Task: estimate the DFT-r2SCAN result for Sr3P2O8 (P2_1/c).
Answer: energy spacing of the two uppermost valence bands 0.00 eV

Task: estimate the DFT-r2SCAN result for MnFeRh6 (P4/mmm).
Answer: width of the hyperbolic region 0.00 eV and average interband ε₂ between 800 and 2500 nm 85

Task: estimate the DFT-r2SCAN result for Sc2Mn3Ni (P63/mmc) (remark: metallic, and in good metals electrons carry most of the heat).
Answer: Pugh's ductility index (B/G) 1.35, v_l 5.40 km s⁻¹, transverse acoustic velocity 3.30 km s⁻¹, average sound speed v_avg 3.64 km s⁻¹, Debye temperature θ_D 431 K and κ_min 1.1 W m-1 K-1

Q: What does DFT-r2SCAN give for Ce8C4O3 (C2/m)?
A: The atomic volume is 18.0 Å³/atom.